Computed values

1. LaNi$_9$Si$_4$ [I4/mcm, No. 140]: r²SCAN ⟨V$_{Bader}$⟩(La) 19.2 Å3, ⟨V$_{Bader}$⟩(Ni) 11.7 Å3, ⟨V$_{Bader}$⟩(Si) 12.0 Å3
2. Li2MnGeSe4 [Pc]: r²SCAN magnetic moment per atom 0.00 μB/atom